amorphous mixed oxide of indium, gallium and zinc in the atomic proportions 2:1:2, O atom (bonded to 1 In, 1 Ga and 1 Zn; 3.11 Å from the defect) at an O vacancy holding two H (charge 0; as two H on metals; the missing O was bonded to 2 In, 1 Ga and 1 Zn; nearest metals Zn at 1.9 Å, In at 2.2 Å, Ga at 2.3 Å, In at 2.6 Å and Zn at 3.1 Å)
functional: LAK on r2SCAN geometries
remark: such values missed their lab check; a learned potential made the glass; includes a lasting rearrangement of the glass
¹⁷O quadrupole coupling constant (C_Q): 4.21 MHz

reduced-density amorphous InGaZnO4 (ρ = 5.24 g cm⁻³), O atom (bonded to 2 In and 1 Ga; 3.34 Å from the defect) at an O vacancy holding one H (charge +1; as H on metal; the missing O was bonded to 1 In and 2 Zn; nearest metals In at 1.9 Å, Zn at 2.2 Å, Zn at 2.3 Å, Zn at 3.3 Å and In at 4.1 Å)
functional: r2SCAN
remark: such values missed their lab check; a learned potential made the glass; includes a lasting rearrangement of the glass
¹⁷O quadrupole coupling constant (C_Q): 3.56 MHz
η (EFG): 0.18

zincblende SiGe, Ta at the Si position (TaSi), ordered alloy, lowest-energy configuration for each charge state
functional: HSE06
remark: a charge isn't stable at this strain; not checked against measurements
thermodynamic transition level ε(+1/0) relative to the valence band maximum at a hydrostatic volumetric strain of +1.5%: -0.017 eV
defect level (+1/0) above Ev with +2% biaxial strain in the (001) plane, in the energetically preferred orientation: -0.226 eV

antipolar o-HfO2 (Pbca) with 12.5% Gd cation substitution compensated by 3.12% vacancies on the O sublattice, relaxed lattice parameters and positions (zero stress), one Hf28Gd4O62 SQS, no configurational averaging
functional: HSE06 on r2SCAN+rVV10 geometries
remark: not checked against measurements
ΔE relative to the polar Pca2_1 phase: -0.4 meV per formula unit

neutral Ga atom interacting with a neutral Mo atom in vacuum, lowest-energy electronic solution found, vs. two non-interacting atoms
functional: scalar-relativistic r2SCAN
remark: not checked against measurements
interatomic potential at 0.3 Å: 8275.9 eV
interatomic potential at 0.35 Å: 5574.0 eV
interatomic potential at 0.4 Å: 3855.5 eV
interatomic potential at 0.45 Å: 2760.1 eV
interatomic potential at 0.5 Å: 2037.4 eV
interatomic potential at 0.6 Å: 1081.0 eV

MoO2Cl2 adsorbed on AlN(0001), with NH2 on three in four of the top Al atoms and NH3 on the rest, coverage 1.00 per nm², intact
functional: r2SCAN+rVV10
remark: not checked against measurements; the slab has an unscreened polarization field
adsorption energy E_ads (negative = exothermic): -0.63 eV

CuAl2 (copper dialuminide) (I4/mcm), free-standing [110] NW (diameter 1.35 nm), wire stoichiometry Al56Cu28, 84 atoms in the 1D unit cell
functional: RPBE on rescaled r2SCAN geometries
remark: not checked against measurements
energy ΔE above the bulk crystalline phase (T = 0 K): 0.315 eV atom⁻¹
excess energy per unit nominal surface area at 0 K: 1.14 J m⁻²

dissociative attachment process e + SiH2I2 → I + SiH2I⁻ in the gas phase
functional: ωB97M-V//ωB97X-D3(BJ)
remark: not checked against measurements
thermochemical reaction threshold ΔE(0 K): 0.78 eV

clean C(100)-(2×1) surface of diamond, with symmetric dimers, after uptake of 11.9 H atoms/nm², lateral cell area of 1.01 nm²
functional: rev-vdW-DF2//r2SCAN+rVV10
remark: r2SCAN+rVV10 missed its lab check on level shifts; r2SCAN+rVV10's magnetism here may be an artefact
change in vacuum level on surface modification, aligned to the potential in the slab interior: -2.07 eV

reaction NbH3Cp2* → NbH3(Cp)* + (Cp)* on Si-terminated NbSi2(10-12)
functional: optB88-vdW//rev-vdW-DF2
remark: the same calculation in rev-vdW-DF2 missed its lab check
Ea from the adsorbed reactant: 0.44 eV
transition-state level on the energy profile, with the gas-phase reactant as zero: -1.11 eV

H–Si(100)(2×1) with one Si–H bond per dimer atom, surface Si atom (bonded to H and 2 Si, and to Si of the adsorbate; 0.1 Å above the adsorbate-free surface's top heavy atom; one of 2 alike) beside reacted SiH2 (inserted into a surface Si-Si bond), 0.85 nm⁻² coverage
functional: r2SCAN+rVV10
remark: other products may be lower
length of the Si–H bond: 1.50 Å
d_Si-Si: 2.35 Å
Si–Si(adsorbate) bond length: 2.34 Å

periodic bulk crystal of InF3 (R-3c), etch reaction InF3(s) + CH3OH(g) → InF2(OCH3)(g) + HF(g)
functional: ωB97M-V//r2SCAN+rVV10
remark: only r2SCAN+rVV10 has a lab check's verdict
ΔE_rxn per atom removed (overall reaction): 3.81 eV